Simulation summary

Within GGA-PBEsol, the (110) surface of ScAlN2 in P4/mmm (8.6 Å film) is found to have an IP of 3.67 eV.

An atomically thin sheet of molybdenum tungsten sulfide MoW2S6 in #8 (2-layer stack) was studied in r2SCAN+D3(BJ) (remark: doubtful), where its IP equals 5.56 eV.

Within MS2, an atomically thin sheet of InSbSTe2 in #160 (1-layer) (remark: doubtful) is found to have an IP of 5.75 eV.

Within GGA-PBE, the (110) facet of gallium phosphide GaP (film thickness 3.9 Å) is found to have an IP of 5.59 eV. In the lab, the (110) surface of GaP (F-43m) shows an ionisation energy of 5.98 eV (single crystal, (110) face, 1x1 surface).

Within HSE06 hybrid DFT, an atomically thin sheet of Bi3SbTe3Se3 is found to have an IP of 5.58 eV.

The (11-20) facet of indium aluminum arsenide In2AlAs3 in #156 (film thickness 6.4 Å) was studied in PBE+D3(BJ), where its IP equals 4.99 eV.

An atomically thin sheet of TiSSe was studied in GGA-PBEsol (remark: doubtful), where its IP equals 6.22 eV.

Within DFT-LDA, ZnSiN2 (11-20) in #156 (film thickness 6.1 Å) is found to have an IP of 5.57 eV.